| formula | symmetry | system | method | result |
|---|---|---|---|---|
| Ti<sub>2</sub>NbTa<sub>2</sub>C<sub>5</sub> | R3m | ε<sub>biax</sub> = -0.5% in the (10-10) plane | DFT-PBE | mean atomic volume 10.8 Å³/atom |
| Pb2InNbO6 | P4/mmm | - | DFT-PBEsol | calculated lowest direct band-gap energy E<sub>dir</sub> 1.686 eV |
| SnCd2Se2Te | P3m1 | - | SevenNet-0 (machine-learned potential) | mean atomic volume 26.5 Å³/atom |
| SnSi7 | P21/m | +0.8% uniaxial strain along [001] | GFN1-xTB (tight binding) | mean atomic volume 23.0 Å³/atom |